Calculated properties

gas-phase reaction AlBr3(AsH3) → AlBr3 + AsH3 by PBE0-D3(BJ) => Al-As distance to the leaving ligand in the reactant 2.572 Å, total Wiberg-Mayer bond order to the leaving ligand 0.52, relaxed force constant of the bond that breaks 65 N/m, Bader charge on the leaving ligand in the reactant 0.05 e, electronic dissociation energy to unrelaxed fragments 103 kJ/mol